DFT results

| formula | space group | system | functional | mean distance to the nearest neighbour [Å] | distance between the film's outermost nuclei [Å] | shortest distance between two atoms [Å] |
|---|---|---|---|---|---|---|
| lanthanum indium oxide LaInO3 | P21/m | (010) face, 4.1 Å thick film | HSE06 hybrid DFT | 2.083 | 2.399 | 2.021 |